Calculated properties

4H-SiC, gallium replacing silicon, 4H, Si(h) site, q = -1 by r2SCAN => Ga off-centering distance d_off 0.00 Å